DFT results

gas-phase dissociation Si(tBu)Cl3⁺ → Si(tBu)Cl2 + Cl⁺
functional: ωB97M-V//ωB97X-D3(BJ)
remark: not checked against measurements
dissociation energy (T = 0 K): 8.42 eV

Ru(0001) (clean surface), reaction [C4H9N]H* + Hf(NMe2)4 → [C4H9N]Hf(NMe2)3* + HNMe2 (Hf(NMe2)4 = tetrakis(dimethylamido)hafnium) at a full inhibitor layer of butylamine (bound by BuNH2 → C4H10N* + ½ H2; 2.5 per nm²), surface cell area 1.57 nm²
functional: r2SCAN+rVV10
remark: not checked against measurements; the separated products may be too high
reaction energy to the fully separated products, referenced to the separated reactants: 0.10 eV

one Na adatom on unsupported graphene with a divacancy whose 4 edge carbons are replaced in alternation by N and O
functional: r2SCAN+rVV10
remark: not checked against measurements; leaving the opening costs more
E_b for penetration through the sheet, from the landing site: 1.08 eV

gas-phase dissociative ionization e⁻ + SiMe(NHMe) → Si(NHMe)⁺ + CH3 + 2 e⁻
functional: r2SCAN-D4//ωB97X-D3(BJ)
remark: not checked against measurements
E_th (thermochemical, 0 K): 9.68 eV

hydroxylated (-111) face of monoclinic-phase HfO2 bearing 2.3 terminal and 2.3 bridging OH groups per square nanometer, C atom (bonded to 3 H and C) of intact adsorbed SiMe3(OEt), θ = 0.76 nm⁻²
functional: HSE06 ΔSCF on r2SCAN+rVV10 geometries
remark: not checked against measurements
core-level C 1s binding-energy shift (relative to C bonded to 3 H and C in gaseous SiMe3(OEt)): -0.22 eV

the gas-phase dissociation GeMe3(SiMe3) → GeMe3 + SiMe3
functional: ωB97M-V//ωB97X-D3(BJ)
remark: not checked against measurements
BDE at 0 K: 3.28 eV

HfSiO4-covered Si(001), O atom (bonded to 2 Si at 1.64 Å with an angle of 143°; 4.1 Å from the defect's centre; 0.1 Å into the Si from the interface) at a Si dangling bond (backed by three Si) (charge -1; 0.2 Å into the Si from the interface) in a stack
functional: r2SCAN ΔSCF on HSE06 geometries
remark: atoms' shifts narrowly missed their lab check; one small model of the interface; includes this model's interface dipole
O 1s binding energy shift relative to the average inside the defect-free amorphous HfSiO4: -0.71 eV

gaseous CoCl2(py), name: dichloro(pyridine)cobalt
functional: ωB97M-V//ωB97X-D3(BJ)
remark: an electronic state is unsure
cation relaxation energy (E_relaxed − E_neutral geometry): -0.41 eV

TaSi2 (P6222), slip by [0001] on (01-10), between atomic planes 0.66 Å apart
functional: DFT-r2SCAN
remark: not checked against measurements
γ_us (normal relaxation only): 3077 mJ/m²
normalized displacement at the GSFE curve maximum, with atoms relaxed only normal to the fault plane: 0.23
peak restoring shear stress from the GSFE curve, normal-only relaxation: 38.25 GPa

the gas-phase reaction Si(nPr)Cl3 → SiCl3 + nPr
functional: PBE0-D3(BJ)
interatomic distance from silicon to the carbon atom of the leaving ligand in the reactant: 1.847 Å
total Wiberg-Mayer bond index to the leaving ligand: 0.86
inverse compliance constant of the breaking bond: 302 N/m
net Bader charge on the leaving group in the reactant: -0.62 e
electronic bond dissociation energy without fragment relaxation: 412 kJ/mol

gas-phase reaction V(NiPr2)4 → V(NHiPr)(NiPr2)3 + propene
functional: ωB97M-V//PBE0-D3(BJ)
remark: not checked against measurements
ΔH‡_298K for a single step: 298.0 kJ/mol
one-step free-energy barrier, ΔG‡, at T = 298 K and p = 1 bar: 299 kJ/mol
one-step free-energy barrier, ΔG‡, at T = 500 K and p = 1 bar: 300 kJ/mol
one-step free-energy barrier, ΔG‡, at T = 700 K and p = 1 bar: 302 kJ/mol

SiF3(ads) → SiF2(ads) + F(ads) on NiSi(010) (Ni/Si termination, b < a < c)
functional: optB88-vdW//rev-vdW-DF2
remark: the same calculation in rev-vdW-DF2 missed its lab check
activation energy (E_a) relative to the adsorbed reactant state: 0.41 eV